Calculated properties

1. MgRh4Zn2Sn (space group R-3m): r²SCAN width of hyperbolic range 0.00 eV, mean interband ε2 from 800 to 2500 nm 18
2. rhombohedral Zn17MnHf (space group R3m): r²SCAN site moments (Hf) 0.07 μB, site moments (Mn) 4.19 μB